Simulation summary

Compound, Symmetry, System, Theory, Remark, ⁶⁹Ga isotropic hyperfine coupling [MHz], Axial hyperfine coupling constant b of ⁶⁹Ga (with A∥ = a + 2b) [MHz]
wurtzite GaN, P63mc, "Fe on Ga's site next to Zn on Ga's site, charge 0, spin 2, about C1 symmetry, nucleus: Ga with 4 N at 1.94 to 1.97 Å, 3.21 Å from the atom with the most spin", r2SCAN on HSE06 geometries, the isotropic part lacks core polarization; in a test radical the isotropic part was over 25% off the all-electron value, 14.3, 1.43
beta-Ga2O3, C2/m, "Ca on Ga's site next to interstitial Li, charge +1, spin 1/2, on the Ga site with 6 O at a mean 2.00 Å, about C1 symmetry, nucleus: Ga with 6 O at 1.94 to 2.07 Å, 4.39 Å from the atom with the most spin", r2SCAN on HSE06 geometries, the isotropic part lacks core polarization; in a test radical the isotropic part was over 25% off the all-electron value, -14.9, 0.88